Computed values

HfMnSb2 (10-10) (space group P-3m1), 13.7-Å-thick slab by DFT-HSE06 → magnetization M 1.1 Bohr magnetons per atom
VHfO4 (100) (space group C2/m), 18.1-Å-thick slab by TASK → magnetization M 0.2 Bohr magnetons per atom
Rh2CrTe4 (001) (space group C2/m), 11.8-Å-thick slab by DFT-r2SCAN → magnetization M 0.5 Bohr magnetons per atom
NpOS (100) (space group P4/nmm), 3.7-Å-thick slab by DFT-PBEsol → magnetization M 1.0 Bohr magnetons per atom
CoRb2O3 (001) (space group Cmce), 13.0-Å-thick slab by DFT-r2SCAN (remark: not the ground state) → magnetization M 0.7 Bohr magnetons per atom
AlNi7 (100) (space group I4/mmm), 5.2-Å-thick slab by DFT-r2SCAN → magnetization M 0.5 Bohr magnetons per atom
SnGa2Mn2, (0001) surface slab, about 15 Å thick, orientation given in the ordered crystal's axes, with lead in place of the outermost gallium by DFT-r2SCAN → magnetization M 1.2 Bohr magnetons per atom
NiTa2O6 (nickel tantalate) (space group P42/mnm), (001) surface plane, 18.0-Å-thick slab by DFT-r2SCAN → magnetization M 0.2 Bohr magnetons per atom
Na3VBr6 (space group C2), (100) surface, 10.1 Å film by DFT-r2SCAN → magnetization M 0.2 Bohr magnetons per atom
PdCoTi4 (space group P4/mmm) by DFT-PBEsol → magnetization M 0.1 Bohr magnetons per atom
VNi6Ge6 (space group P6/mmm) by r²SCAN+rVV10 → magnetization M 0.2 Bohr magnetons per atom
FeCr4Nb5 (space group P4/mmm) by DFT-HSE06 → magnetization M 0.4 Bohr magnetons per atom
FeSn (iron monostannide), (10-11) surface slab, ~8 Å thick by DFT-PBEsol → magnetization M 1.1 Bohr magnetons per atom
PtIr2Fe (100) (space group I-4m2), 7.6-Å-thick slab by DFT-r2SCAN → magnetization M 1.0 Bohr magnetons per atom
CeSb (cerium antimonide) (space group Fm-3m), (110) surface plane, 11.1-Å-thick slab by DFT-HSE06 → magnetization M 0.5 Bohr magnetons per atom
BiTiSe2 (space group P-6m2) by BEEF-vdW → magnetization M 0.2 Bohr magnetons per atom
MnIn2TeO8 (010) (space group Cmmm), 10.4-Å-thick slab by r²SCAN+rVV10 → magnetization M 0.2 Bohr magnetons per atom
GaCoMnNb, (110) surface slab, ~10 Å thick by DFT-r2SCAN → magnetization M 0.9 Bohr magnetons per atom
Ni3Fe5 (space group Cmmm) by DFT-PBEsol → magnetization M 1.7 Bohr magnetons per atom; vs lab value: Fe0.625Ni0.375 (alloy): saturation moment per atom = 1.914 μB (2 K, mean moment, mainly fcc)
Cu3Ni4 (space group I4/mmm) by DFT-r2SCAN → magnetization M 0.4 Bohr magnetons per atom
Au6NiPd (100) (space group I4/mmm), 6.0-Å-thick slab by HISS → magnetization M 0.1 Bohr magnetons per atom
H2MnOCl2 (100) (space group Pnma), 4.4-Å-thick slab by DFT-PBEsol → magnetization M 0.8 Bohr magnetons per atom
NiRbCsCl5 (space group Imm2) by WC → magnetization M 0.1 Bohr magnetons per atom
CoIr4, (0001) surface slab, slab thickness ca. 11 Å, Miller indices {111} in the underlying cubic lattice, Pt substitution at the outermost Ir positions by DFT-r2SCAN → magnetization M 0.4 Bohr magnetons per atom
CoCr2Ge (space group F-43m) by DFT-PBEsol (remark: doubtful) → magnetization M 0.3 Bohr magnetons per atom
hexagonal Pt3U (0001), 9.9-Å-thick slab by optB86b-vdW+SOC → magnetization M 0.3 Bohr magnetons per atom
Ni2PtFe6 (space group C2/m) by AM05 → magnetization M 1.9 Bohr magnetons per atom
Fe3Co4 (space group I4/mmm), (101) surface, 8.3 Å film by AM05 → magnetization M 2.2 Bohr magnetons per atom
WCrN2 (space group R3m) by HISS (remark: not the ground state) → magnetization M 0.9 Bohr magnetons per atom
Pd5V2 (110) (space group C2/c), 8.7-Å-thick slab by HISS → magnetization M 0.8 Bohr magnetons per atom
Pd8MnV2, (100) surface slab, about 13 Å thick, orientation given in the ordered crystal's axes, with gold in place of the outermost palladium by DFT-PBEsol (remark: doubtful) → magnetization M 0.5 Bohr magnetons per atom
PdNb, (101) surface slab, slab thickness ca. 9 Å, Miller indices {111} in the underlying cubic lattice, Mn substitution at the outermost Nb positions by DFT-r2SCAN → magnetization M 1.1 Bohr magnetons per atom